Simulation summary

Task: estimate the r2SCAN meta-GGA result for Ir on Si's site in α-quartz SiO2 (P3221) (charge +1, atom: O with 1 Si at 1.69 Å and 1 Ir at 1.81 Å, 1.8 Å from the defect).
Answer: ground-state q_Bader(O) -1.06 e and Bader charge difference Δq of O (defective minus pristine crystal) 0.56 e